Crystal & Space group & Case & Method & Atomic volume [Å³ per atom] \\
\hline
Ga3AsP3H3 & Cmc21 & no spin & HSEsol & 17.2 \\
Al₆Sr & P4/mmm & - & DFT-r2SCAN & 21.6 \\
CIPSe (CuInP₂Se₆) & P3̄1c & - & HSE06+D3 & 22.1 \\
BaSrAuAs & F-43m & - & r2SCAN+rVV10 & 29.1 \\